Calculations on Ta3Pt (Pm-3n) with BEEF-vdW yield an arithmetic mean of the Voigt and Reuss shear moduli of 99.41 GPa, an E_Hill of 259.6 GPa, an elastic modulus C11 of 434.9 GPa, an elastic modulus C12 of 116.1 GPa, an elastic modulus C44 of 71.77 GPa and a polycrystalline Poisson's ratio ν (Hill average) of 0.305.
With MACE-MPA-0 (machine-learned potential), we obtain for Al3 Ba4 Ga4 Si1 (I-42m, No. 121) an arithmetic mean of the Voigt and Reuss shear moduli of 17.30 GPa, an E_Hill of 42.94 GPa, a maximum phonon frequency at Γ (simulation cell) of 225.9 cm^-1, an E_mix (ref. BaGaAl and BaGaSi, both P4/nmm) of 10.92 meV atom⁻¹, a polycrystalline Poisson's ratio ν (Hill average) of 0.241 and a longitudinal sound velocity v_l (polycrystalline) of 3.319 km/s.
Calculations on Ca3MgPNI2 (Pm) with PBEsol yield an arithmetic mean of the Voigt and Reuss shear moduli of 25.45 GPa, an E_Hill of 64.11 GPa, a polycrystalline Poisson's ratio ν (Hill average) of 0.259, a longitudinal sound velocity v_l (polycrystalline) of 4.539 km/s and a transverse elastic wave velocity in the polycrystal of 2.587 km/s.
Calculations on Ir2 Pt1 (Immm, No. 71) with PET-OMAD-S (machine-learned potential) yield an arithmetic mean of the Voigt and Reuss shear moduli of 181.5 GPa, an E_Hill of 456.0 GPa, a polycrystalline Poisson's ratio ν (Hill average) of 0.257, a longitudinal sound velocity v_l (polycrystalline) of 4.975 km/s, a transverse elastic wave velocity in the polycrystal of 2.847 km/s and a Θ_D (elastic) of 387.7 K.
Calculations on Br6 Ca1 Cs2 Mn1 (P-3m1, No. 164) with PET-OMat-S (machine-learned potential) yield an arithmetic mean of the Voigt and Reuss shear moduli of 3.10 GPa, an E_Hill of 8.33 GPa, an elastic modulus C11 of 16.69 GPa, an elastic modulus C12 of 5.81 GPa, an elastic modulus C13 of 2.32 GPa and an elastic modulus C33 of 25.47 GPa.
Calculations on Al4 Ga2 Sr1 (Cmmm, No. 65) with PET-OMAD-S (machine-learned potential) yield an arithmetic mean of the Voigt and Reuss shear moduli of 20.20 GPa, an E_Hill of 54.32 GPa, a polycrystalline Poisson's ratio ν (Hill average) of 0.345, a longitudinal sound velocity v_l (polycrystalline) of 4.570 km/s, a transverse elastic wave velocity in the polycrystal of 2.225 km/s and a Θ_D (elastic) of 276.6 K.
Calculations on Ag1 Mo5 Ru1 Ti1 (Pmm2, No. 25) with PET-MAD-S 1.6 (machine-learned potential) yield an arithmetic mean of the Voigt and Reuss shear moduli of 78.19 GPa, an E_Hill of 205.9 GPa, a polycrystalline Poisson's ratio ν (Hill average) of 0.317, a longitudinal sound velocity v_l (polycrystalline) of 5.425 km/s, a transverse elastic wave velocity in the polycrystal of 2.811 km/s and a Θ_D (elastic) of 376.1 K.
Calculations on BaAsH (P21/m) with PET-OMat-S (machine-learned potential) yield an arithmetic mean of the Voigt and Reuss shear moduli of 14.89 GPa, an E_Hill of 38.05 GPa, a polycrystalline Poisson's ratio ν (Hill average) of 0.277, a longitudinal sound velocity v_l (polycrystalline) of 3.315 km/s, a transverse elastic wave velocity in the polycrystal of 1.840 km/s and a Θ_D (elastic) of 203.8 K.
Calculations on Au1 Cu1 Ge2 Sc2 (P3m1, No. 156) with PET-OMAD-S (machine-learned potential) yield an arithmetic mean of the Voigt and Reuss shear moduli of 58.43 GPa, an E_Hill of 148.6 GPa, an elastic modulus C11 of 198.6 GPa, an elastic modulus C12 of 104.5 GPa, an elastic modulus C13 of 53.47 GPa and an elastic modulus C33 of 169.4 GPa.
Calculations on Cd5 Hg1 S4 Te2 (R3, No. 146) with PET-MAD-S 1.6+D3(BJ) (machine-learned potential) yield an arithmetic mean of the Voigt and Reuss shear moduli of 13.72 GPa, an E_Hill of 37.75 GPa, an elastic modulus C11 of 70.15 GPa, an elastic modulus C12 of 42.08 GPa, an elastic modulus C13 of 38.13 GPa and an elastic modulus C33 of 79.33 GPa.
Calculations on Ca3 O4 Sr1 (Cmmm, No. 65) with rigid-ion Morse (force field) yield an arithmetic mean of the Voigt and Reuss shear moduli of 58.02 GPa, an E_Hill of 147.2 GPa, a polycrystalline Poisson's ratio ν (Hill average) of 0.268, a longitudinal sound velocity v_l (polycrystalline) of 6.841 km/s, a transverse elastic wave velocity in the polycrystal of 3.849 km/s and a Θ_D (elastic) of 524.0 K.
With PET-OMat-S (machine-learned potential), we obtain for ScAlSn (Cmcm) an arithmetic mean of the Voigt and Reuss shear moduli of 29.65 GPa, an E_Hill of 77.70 GPa, a polycrystalline Poisson's ratio ν (Hill average) of 0.310, a longitudinal sound velocity v_l (polycrystalline) of 4.685 km/s, a transverse elastic wave velocity in the polycrystal of 2.458 km/s and a Θ_D (elastic) of 294.3 K.